First-principles data

N vacancy with added F near the interface of pseudomorphic Al0.25Ga0.75N on GaN(0001), 1.6 Å into the GaN from its (0001) gallium-face interface with Al0.25Ga0.75N (interface 1) by HSE06 hybrid DFT (remark: one site in one model; not checked against measurements) => binding energy (positive if bound) relative to interstitial F 5.1 Å into the GaN (Fermi level at the VBM of GaN) 3.76 eV, binding energy (positive if bound) relative to interstitial F 5.1 Å into the GaN (Fermi level at mid-gap of GaN) 4.73 eV, binding energy (positive if bound) relative to interstitial F 5.1 Å into the GaN (Fermi level at the CBM of GaN) 2.40 eV